formula & case & theory & remark & piezoelectric constant d31 [pm/V] & piezoelectric constant d32 [pm/V] & piezoelectric constant d15 [pm/V] & piezoelectric constant d24 [pm/V] \\
\hline
HfO2:Eu (Pca2₁, 18.8% cation-site substitution, 4.69% of O sites vacant for charge balance) & stress-free, one quasi-random Hf26Eu6O61 cell, single domain, axis 1 the long one and 3 along the polarization as counted from fluorite & r2SCAN+rVV10 & not checked against measurements; the polar phase is strongly distorted; a more distorted form of the stress-free polar phase is lower & 3.6 & -1.6 & 5.0 & 9.0 \\
Hf0.5Zr0.5O2:Li (Pca2₁, 6.25% cation-site substitution, 4.69% of O sites vacant for charge balance) & stress-free, one quasi-random Hf15Zr15Li2O61 cell, single domain, axis 1 the long one and 3 along the polarization as counted from fluorite & PBEsol & not checked against measurements; the polar phase is strongly distorted & 6.9 & -5.3 & 3.7 & 15.1 \\